[r²SCAN] FeRe₂MnB₄ [#6]: mean separation ⟨d⟩ between manganese and its 7 closest neighbors = 2.251 Å, mean separation ⟨d⟩ between rhenium and its 7 closest neighbors = 2.273 Å